[GGA-PBEsol] tetragonal Ti₂Pt₂GeSi (P4̄m2, tetragonal), +1.5% (001) biaxial strain: lattice strain perpendicular to the (001) planes = -1.761 %
[MACE-MPA-0 (machine-learned potential)] tetragonal Fe (iron) (I4/mmm, tetragonal), +1.6% (001) biaxial strain (remark: doubtful): total energy per atom referenced to zero strain = 1.239 meV atom⁻¹, mean in-plane normal stress in the tension-positive convention = 0.990 GPa
[GGA-PBE] monoclinic K₄NaCl₅ (C2/m, monoclinic), +1% (001) biaxial strain: a-axis lattice constant = 14.76 angstrom, cell parameter along the b axis = 4.435 angstrom, c-axis length = 10.74 angstrom, ρ_calc = 1.939 g/cc, average nearest-neighbor distance ⟨dNN⟩ = 3.055 angstrom, shortest K–X distance (X in the first shell) = 3.112 angstrom
[GGA-PBE] IrPtCu2Al8 (C222): a-axis lattice constant = 4.989 angstrom, cell parameter along the b axis = 8.672 angstrom, c-axis length = 8.619 angstrom, ρ_calc = 6.504 g/cc, average nearest-neighbor distance ⟨dNN⟩ = 2.567 angstrom